First-principles data

## BiGe$_7$O$_{15}$F in P1, non-spin-polarized
HSE06 hybrid DFT results
volume: 17.3 Å³ per atom

## ScSeBr in Pmmn
r²SCAN+rVV10 results
volume: 26.7 Å³ per atom